DFT results

With hybrid DFT (HSE06), we obtain for V_O near the interfaces of a HfO2/SiO2 bilayer on Si(001) (Hf-coordinated site (CN = 3) in a-HfO2, d = 2.7 Å from interface 2, the first SiO2/HfO2 junction) (remark: one site in one model; shallow levels aren't counted; a lower structure may be missing) a q(EF = E_VBM), Si of 2 e and a stable charge state at the Si CBM of 0.00 e.

Calculations on interstitial H near the SiO2/Si(111) interface (d = 1.2 Å from interface 2 into a-SiO2, bonding: 1 O (q = +1), 1 Si (q = -1)) with DFT (r2SCAN) (remark: one site in one model; shallow levels aren't counted; a stable charge may be missing) yield a q(EF = E_VBM), Si of 1 e and a stable charge state at the Si CBM of -1 e.

With HISS, we obtain for vacant O site near the junction of HfO2 with the (001) surface of Si (1.0 Å into the amorphous HfO2 from interface 2, the lower (001) face of Si against HfO2, at a site bonded to 1 Hf + 1 Si) (remark: one site in one model; shallow levels aren't counted; a lower structure may be missing) a q(EF = E_VBM), Si of 2 e and a stable charge state at the Si CBM of 0.00 e.

With hybrid DFT (HSE06), we obtain for interstitial H near the Al2O3/Si(001) interface (6.4 Å into the amorphous Al2O3 from interface 2, the lower (001) face of Si against Al2O3, bonded to 1 O at charge +1, bonded to 2 Al at charge -1) (remark: one site in one model; shallow levels aren't counted) a q(EF = E_VBM), Si of 1 e and a stable charge state at the Si CBM of -1 e.

Calculations on V_O near the interfaces of a Hf0.5Zr0.5O2/SiO2 bilayer on Si(001) (4.7 Å into the amorphous Hf0.5Zr0.5O2 from interface 3, the second interface of SiO2 with Hf0.5Zr0.5O2, at a site bonded to 2 Hf + 1 Zr) with HISS (remark: one site in one model; shallow levels aren't counted; includes a wider rearrangement of the stack; a lower structure may be missing) yield a q(EF = E_VBM), Si of 2 e and a stable charge state at the Si CBM of 0.00 e.

Calculations on a Si dangling bond (backed by three Si, a model of the Pb1 centre) near the interface of Si4O5N2/Si(001) (1.1 Å from interface 2 on the Si side) with TASK (remark: one site in one model; shallow levels aren't counted) yield a q(EF = E_VBM), Si of 0.00 e and a stable charge state at the Si CBM of -1 e.

Calculations on interstitial H near the Si3N4/Si(001) interface (0.3 Å into the Si from interface 2, bonded to 1 N at charge +1, bonded to 1 N at charge -1) with TASK (remark: one site in one model; shallow levels aren't counted; the H stays a proton, with its electrons on the stack's own atoms) yield a q(EF = E_VBM), Si of 1 e and a stable charge state at the Si CBM of 0.00 e.